First-principles data

At the PBEsol+DMFT level, BaLaPd2Ga2 in P-3m1 shows a largest lasting moment of a d shell in the paramagnet of 0.000 μB, a largest instantaneous moment of a d shell of 0.690 μB and a mass enhancement of the quasiparticles of 1.005.

At the PBEsol+DMFT level, MnAl12 in Im-3 shows a largest lasting moment of a d shell in the paramagnet of 0.209 μB, a largest instantaneous moment of a d shell of 1.958 μB and a mass enhancement of the quasiparticles of 1.090.

According to PBEsol+DMFT, Mo2Ru in P4/mmm has a largest lasting moment of a d shell in the paramagnet of 0.224 μB, a largest instantaneous moment of a d shell of 1.783 μB and a mass enhancement of the quasiparticles of 1.224.

At the PBEsol+DMFT level, TaVIr2 in I-4m2 shows a largest lasting moment of a d shell in the paramagnet of 0.428 μB, a largest instantaneous moment of a d shell of 1.887 μB and a mass enhancement of the quasiparticles of 1.262.

At the PBEsol+DMFT level, Hf2NiGa3 in R-3m shows a largest lasting moment of a d shell in the paramagnet of 0.096 μB, a largest instantaneous moment of a d shell of 1.027 μB and a mass enhancement of the quasiparticles of 1.096.

At the PBEsol+DMFT level, RhAs2 in P21/c shows a largest lasting moment of a d shell in the paramagnet of 0.000 μB and a largest instantaneous moment of a d shell of 1.196 μB.

At the PBEsol+DMFT level, VCrPt4 in Pmmm (-3% uniaxial strain along [010]) shows a largest lasting moment of a d shell in the paramagnet of 2.568 μB and a largest instantaneous moment of a d shell of 3.125 μB.

According to PBEsol+DMFT, TiRuAl2 in F-43m has a largest lasting moment of a d shell in the paramagnet of 0.037 μB and a largest instantaneous moment of a d shell of 1.614 μB.